DFT results

compound  symmetry  functional  result
ordered YAgGe0.5Si0.5  P-6m2  r2SCAN  ⟨q_Bader⟩(Y) 1.75 e; ⟨q_Bader⟩(Ag) -0.73 e; ⟨q_Bader⟩(Ge) -1.04 e; ⟨q_Bader⟩(Si) -0.99 e
Au2Sc3Y  Pmc2_1  r2SCAN  ⟨q_Bader⟩(Y) 1.55 e; ⟨q_Bader⟩(Sc) 1.47 e; ⟨q_Bader⟩(Au) -2.99 e
Cu6HfSi2  P4/mmm  r2SCAN  ⟨q_Bader⟩(Hf) 1.66 e; ⟨q_Bader⟩(Cu) -0.11 e; ⟨q_Bader⟩(Si) -0.49 e
BiPd4Mg3  R-3m  r2SCAN  ⟨q_Bader⟩(Mg) 1.59 e; ⟨q_Bader⟩(Pd) -1.21 e; ⟨q_Bader⟩(Bi) 0.07 e
Al4Pt3Ca2Ge  P-4m2  r2SCAN  ⟨q_Bader⟩(Ca) 1.43 e; ⟨q_Bader⟩(Pt) -2.94 e; ⟨q_Bader⟩(Al) 1.79 e; ⟨q_Bader⟩(Ge) -1.24 e
Al12Cu7Ca2  P-3  r2SCAN  ⟨q_Bader⟩(Ca) 1.37 e; ⟨q_Bader⟩(Cu) -2.50 e; ⟨q_Bader⟩(Al) 1.23 e
MoAl6Cd4O16  I-43m  r2SCAN  ⟨q_Bader⟩(Cd) 1.34 e; ⟨q_Bader⟩(Al) 2.57 e; ⟨q_Bader⟩(Mo) 2.71 e; ⟨q_Bader⟩(O) -1.47 e
SnPt3Sc4  R-3m  r2SCAN  ⟨q_Bader⟩(Sc) 1.61 e; ⟨q_Bader⟩(Pt) -1.90 e; ⟨q_Bader⟩(Sn) -0.73 e
CaMoF5  P21/c  r2SCAN+U  ⟨q_Bader⟩(Ca) 1.71 e; ⟨q_Bader⟩(Mo) 2.19 e; ⟨q_Bader⟩(F) -0.78 e
Sc3NSe  Cmcm  r2SCAN  ⟨q_Bader⟩(Sc) 1.38 e; ⟨q_Bader⟩(N) -2.08 e; ⟨q_Bader⟩(Se) -1.77 e
La4SrON4  I4/m  r2SCAN  ⟨q_Bader⟩(Sr) 1.47 e; ⟨q_Bader⟩(La) 1.83 e; ⟨q_Bader⟩(O) -1.47 e; ⟨q_Bader⟩(N) -1.83 e
Bi5Pt2Sr4  P2/m  r2SCAN+rVV10  ⟨q_Bader⟩(Sr) 1.40 e; ⟨q_Bader⟩(Pt) -1.20 e; ⟨q_Bader⟩(Bi) -0.64 e
TiZnBi2O6  P4mm  r2SCAN+rVV10  ⟨q_Bader⟩(Bi) 1.93 e; ⟨q_Bader⟩(Zn) 1.32 e; ⟨q_Bader⟩(Ti) 2.27 e; ⟨q_Bader⟩(O) -1.24 e
AuTeCl7  P-1  r2SCAN+rVV10  ⟨q_Bader⟩(Au) 0.83 e; ⟨q_Bader⟩(Te) 1.87 e; ⟨q_Bader⟩(Cl) -0.39 e
Ru7Ti4Ge6  Im-3m  r2SCAN  ⟨q_Bader⟩(Ti) 1.52 e; ⟨q_Bader⟩(Ru) -0.65 e; ⟨q_Bader⟩(Ge) -0.26 e
α-GeS  -  r2SCAN+rVV10  ⟨q_Bader⟩(Ge) 0.86 e; ⟨q_Bader⟩(S) -0.86 e
K2CaCl4  Pbam  r2SCAN+rVV10  ⟨q_Bader⟩(K) 0.86 e; ⟨q_Bader⟩(Ca) 1.60 e; ⟨q_Bader⟩(Cl) -0.83 e
Al3Rh4Fe  P4/mmm  r2SCAN  ⟨q_Bader⟩(Fe) 0.73 e; ⟨q_Bader⟩(Rh) -1.72 e; ⟨q_Bader⟩(Al) 2.05 e
InSbO4  I4_1md  r2SCAN  ⟨q_Bader⟩(In) 2.05 e; ⟨q_Bader⟩(Sb) 3.07 e; ⟨q_Bader⟩(O) -1.28 e
ordered Ta1.5Nb1.5Sb  Pmm2  r2SCAN  ⟨q_Bader⟩(Ta) 0.30 e; ⟨q_Bader⟩(Nb) 0.43 e; ⟨q_Bader⟩(Sb) -1.10 e
Mo2PbTl2O8  R-3m  r2SCAN  ⟨q_Bader⟩(Tl) 0.84 e; ⟨q_Bader⟩(Pb) 1.54 e; ⟨q_Bader⟩(Mo) 2.66 e; ⟨q_Bader⟩(O) -1.07 e
CsCrSnS4  Pm  r2SCAN+rVV10  ⟨q_Bader⟩(Cs) 0.83 e; ⟨q_Bader⟩(Cr) 1.43 e; ⟨q_Bader⟩(Sn) 1.70 e; ⟨q_Bader⟩(S) -0.99 e
RbLuPo2  R-3m  r2SCAN+rVV10  ⟨q_Bader⟩(Rb) 0.76 e; ⟨q_Bader⟩(Lu) 1.77 e; ⟨q_Bader⟩(Po) -1.26 e
TcBa3LiO6  C2/c  r2SCAN  ⟨q_Bader⟩(Li) 0.91 e; ⟨q_Bader⟩(Ba) 1.54 e; ⟨q_Bader⟩(Tc) 2.26 e; ⟨q_Bader⟩(O) -1.30 e
Zn4Au4Ag5  I4/m  r2SCAN  ⟨q_Bader⟩(Ag) -0.05 e; ⟨q_Bader⟩(Au) -0.43 e; ⟨q_Bader⟩(Zn) 0.49 e
InIr5Y2B2  P4/mbm  r2SCAN  ⟨q_Bader⟩(Y) 1.76 e; ⟨q_Bader⟩(Ir) -0.85 e; ⟨q_Bader⟩(In) 0.65 e; ⟨q_Bader⟩(B) 0.04 e
Cs2GeOS2  C2/m  r2SCAN+rVV10  ⟨q_Bader⟩(Cs) 0.82 e; ⟨q_Bader⟩(Ge) 1.82 e; ⟨q_Bader⟩(O) -1.30 e; ⟨q_Bader⟩(S) -1.08 e
Sn3Rh2NiScLa2  Amm2  r2SCAN  ⟨q_Bader⟩(La) 1.37 e; ⟨q_Bader⟩(Sc) 1.59 e; ⟨q_Bader⟩(Ni) -0.72 e; ⟨q_Bader⟩(Rh) -1.36 e; ⟨q_Bader⟩(Sn) -0.30 e
ordered Cs0.5K0.5TlF2  P2/m  r2SCAN  ⟨q_Bader⟩(Cs) 0.88 e; ⟨q_Bader⟩(K) 0.88 e; ⟨q_Bader⟩(Tl) 0.82 e; ⟨q_Bader⟩(F) -0.85 e
InZnPd2  P4/mmm  r2SCAN  ⟨q_Bader⟩(Pd) -0.54 e; ⟨q_Bader⟩(Zn) 0.47 e; ⟨q_Bader⟩(In) 0.61 e
Ba6Bi2AsN  P21/c  r2SCAN+rVV10  ⟨q_Bader⟩(Ba) 1.25 e; ⟨q_Bader⟩(Bi) -1.85 e; ⟨q_Bader⟩(As) -1.88 e; ⟨q_Bader⟩(N) -1.91 e
CaTl2F8  C2/m  r2SCAN  ⟨q_Bader⟩(Tl) 1.98 e; ⟨q_Bader⟩(Ca) 1.71 e; ⟨q_Bader⟩(F) -0.71 e